First-principles data

When tetragonal Cu₃NiAl₄ in P4/mmm, No. 123 is calculated with DFT-HSE06, the bulk modulus is 135 GPa.
When the (101) surface of tetragonal Ti₃TaMn₂ in P4/mmm, No. 123 (11.3 Å thin film) is calculated with r²SCAN+rVV10 (remark: doubtful: it includes the strain energy of another functional's geometry), the surface energy is 2.18 J/m2.
We ran DFT-HSE06 on Tiᵢ× in monoclinic TiAl₇ in C2/m, No. 12 (Al-rich limit, 32-atom supercell) (remark: doubtful: it includes the strain energy of another functional's geometry) and found that its formation energy is 2.61 eV.
When rhombohedral BaPb₂C₂O₆F₂ in R3̄m, No. 166 is calculated with SCAN, the calculated smallest direct gap is 4.596 eV.
When P_Si in trigonal Ge₅Si in P31m, No. 157 (1 in every 6 substituted) is calculated with r²SCAN+D3(BJ)+SOC (remark: doubtful: it includes the strain energy of another functional's geometry), the substitution energy is 0.41 eV.
We ran Stillinger-Weber (force field) on orthorhombic Hg₄S₃Te in Pmn2₁, No. 31 and found that its bulk modulus is 61 GPa.
When S_Cl in a sheet of WO₂Cl₂ (25% S doping) is calculated with TASK (remark: doubtful), the ionization energy is 7.55 eV.
When Sc3Sb2Te in P63/mmc is calculated with mBEEF, the density of states within about 0.4 eV of the Fermi level is 0.409 states/eV per atom.
We ran PET-OMat-S (machine-learned potential) on Ga_Cu× in rhombohedral CuGaSi₂O₆ in R3, No. 146 (40 atoms per supercell, pure elements as reference) and found that its formation energy is 1.19 eV.
We ran DFT-r2SCAN on the (100) surface of orthorhombic InAl₂As₃ in Pmn2₁, No. 31 (12.3 Å thin film) and found that its ionization energy is 5.46 eV.
We ran DFT-PBEsol on a neutral Nb interstitial in LaNbSi3 in P63/mmc (30-atom cell) and found that its density of states within about 0.4 eV of the Fermi level is 0.424 states/eV per atom.
We ran DFT-HSE06 on orthorhombic Ti₄CoNi in Cmmm, No. 65 (remark: doubtful: a missing or small moment may come from starting with too little spin, or none) and found that its density of states within about 0.4 eV of the Fermi level is 0.533 states/eV per atom and its energy of mixing from Ti2Co and Ti2Ni in the I4/mmm structure is 118.3 meV/atom.